Formula, Space group, System, Method, Remark, Result
ZnCdSeTe(11-20) slab, "P3m1, trigonal", 8.7 Å slab, PBE+D3(BJ), -, E_vac − E_CBM 3.77 eV
Ti3Zr2HfN6, "C2/m, monoclinic", -, SevenNet-0 (machine-learned potential), without LO-TO splitting, ω_max(Γ) 558 1/cm